Simulation summary

According to HSE06, a neutral tin-on-sulfur antisite defect (3-fold site) in a sheet of S<sub>3</sub>Sn<sub>2</sub> (periodic cell with 30 atoms) (remark: doubtful) has a CBM depth below vacuum of 4.99 eV.
According to HSE06, the (010) surface of TeO2 (Fdd2) (10.6 Å film) has a mean nearest-neighbour (NN) spacing of 1.852 Å, an extent of the slab's atomic coordinates along the surface normal of 8.137 Å and a shortest nearest-neighbor distance of 1.791 Å.
According to BLYP+D3, a germanium dopant on a phosphorus site (site 5 of 5) in Ba<sub>2</sub>BrP<sub>7</sub> (P2<sub>1</sub>/m) (substitution level 1/28) (remark: doubtful: the moment doesn't fit the electron count, so bands are partly filled on this k-mesh) has a cell spin magnetic moment of 0.785 μB and a maximum spin magnetic moment on a single atom of 0.370 μB.
According to LDA, the (100) surface of ordered Sn<sub>0.5</sub>Ge<sub>3.5</sub>C (I-4m2) (7.4 Å thick) has a density of electronic states g(E) within roughly 0.2 eV on either side of the Fermi level of 0.245 states/eV per atom.
At the r2SCAN level, GaNi<sub>2</sub>Ru<sub>2</sub>Y<sub>4</sub> (Cm) shows a Ni–neighbour distance averaged over the 2 closest atoms of 2.461 Å and a Ru–neighbour distance averaged over the 2 closest atoms of 2.485 Å.
At the r2SCAN+D4 level, neutral hydrogen in an interstitial position in Cd<sub>5</sub>HgSSe<sub>5</sub> (R3) (periodic cell with 24 atoms) (remark: doubtful: the moment doesn't fit the electron count, so bands are partly filled on this k-mesh) shows a cell spin magnetic moment of 0.778 μB and a maximum spin magnetic moment on a single atom of 0.177 μB.
According to GW (G₀W₀@PBEsol), a neutral phosphorus-on-arsenic antisite defect (site 2 of 5) in ordered Ga<sub>0.75</sub>Al<sub>0.25</sub>P<sub>0.375</sub>As<sub>0.625</sub> (Pm) (periodic cell with 32 atoms) has a calculated maximum gap around the Fermi energy of 1.695 eV and a calculated electronic gap between occupied and empty levels of 1.695 eV.
At the r2SCAN level, the (001) surface of D0a NbNi<sub>3</sub> (4.5 Å thick) shows a density of electronic states g(E) within roughly 0.2 eV on either side of the Fermi level of 0.902 states/eV per atom.
At the HSE06 level, a lead dopant on an arsenic site in AsCu<sub>3</sub>Te<sub>4</sub> (Pmn2<sub>1</sub>) (substitution level 1/4) shows a density of electronic states g(E) within roughly 0.4 eV on either side of the Fermi level of 0.203 states/eV per atom.
At the r2SCAN+SOC level, Zr3TaC2N2 (R-3m) (remark: doubtful: it includes the strain energy of another functional's geometry) shows a formation energy of -1.46 eV per atom.
According to HSE06, the (11-20) surface of ClF<sub>6</sub>K (R-3) (3.7 Å thick) (remark: doubtful) has a calculated lowest direct band-gap energy E<sub>dir</sub> of 4.393 eV.
According to PBEsol, the (110) surface of Ni<sub>2</sub>Ti<sub>3</sub>W (P4/mmm) (6.6 Å thick) has a work function of 4.46 eV.